Nb2S (space group P4/nmm) by HSE06+D3(BJ) => calculated electronic band gap 0.00 eV
HgCd4S4Te (space group Imm2) by GGA-PBEsol => calculated electronic band gap 0.21 eV
(110)-oriented Zn2IrTa surface (space group F-43m), 8.7-Å-thick slab by HISS => calculated electronic band gap 0.00 eV
NiAu4Ag (space group P4/mmm) by HSE06 hybrid DFT => calculated electronic band gap 0.00 eV
InNaP (space group P-1) by r2SCANh => calculated electronic band gap 1.20 eV
MgAl2GeN4 (space group I-42m), (100) surface, 4.5 Å film by HSE06 hybrid DFT => calculated electronic band gap 0.17 eV
YbPb3, (111) film, about 8 Å thick, with In for the outermost Pb by r2SCAN meta-GGA => calculated electronic band gap 0.00 eV
Bi2Mg4Ba4SbAsH4 (space group Pm) by rSCAN => calculated electronic band gap 1.24 eV
(100)-oriented NiMnSrGe2 surface (space group I-4m2), 8.3-Å-thick slab by HSE06 hybrid DFT => calculated electronic band gap 0.00 eV
LiLa2O3H (space group Immm) by N12-SX => calculated electronic band gap 3.29 eV
ScSbS3 (space group P21/m) by HSE06+D3 => calculated electronic band gap 1.33 eV
Ga2Mg2Te2Se3 (space group C2/m) by BEEF-vdW => calculated electronic band gap 0.00 eV
(110)-oriented OsBeSi surface (space group I4mm), 10.5-Å-thick slab by SG4 => calculated electronic band gap 0.00 eV
(10-10)-oriented NiMoAs surface (space group P-62m), 10.3-Å-thick slab by HSE06 hybrid DFT => calculated electronic band gap 0.00 eV
Pb2Pt (space group I4/mcm) by AM05 => calculated electronic band gap 0.00 eV
(001)-oriented Ni2Mn surface (space group I41/amd), 21.5-Å-thick slab by HSEsol => calculated electronic band gap 0.00 eV